First-principles data

In3GaSe3S (P3m1), +6.75% shear, axes [1-100] and [0001] by PBE+D3(BJ) -> strain energy 3.037 meV per atom, shear stress 0.296 GPa
Mg3MnO4 (Pm-3m), biaxial ε_∥ = -2%, (001) plane by PET-OMat-S (machine-learned potential) -> strain energy 7.287 meV per atom, average in-plane normal stress (+ tensile, − compressive) -5.982 GPa
Ag2GaAlS4 (I-4), biaxial ε_∥ = +2.4%, (001) plane by DFT (PBEsol) -> strain energy 4.717 meV per atom, average in-plane normal stress (+ tensile, − compressive) 1.488 GPa
Ba8As4OH2 (I4/mmm), +1% uniaxial strain along [001], other dimensions held by SevenNet-0 (machine-learned potential) -> strain energy 0.592 meV per atom, σ (uniaxial, tension positive) 0.585 GPa